| crystal | system | theory | remark | energy of the transition state relative to the neutral dangling bond alone, H2 in the gas and a hole at the valence edge of Si0.5Ge0.5 [eV] | energy of the final state relative to the neutral dangling bond alone, H2 in the gas and a hole at the valence edge of Si0.5Ge0.5 [eV] |
|---|---|---|---|---|---|
| Si dangling bond backed by two Si and one Ge near the SiO2/Si0.5Ge0.5(001) interface, with the Si0.5Ge0.5 strained to Si | 0.8 Å into the Si0.5Ge0.5 from interface 2, total charge +1, reaction: Si-H + H in a bond of the channel → bare Si + H2 | HISS | one path at one site in one model; the H2 is bound to the site; the same calculation in HSE06 missed its lab check | 0.85 | 0.44 |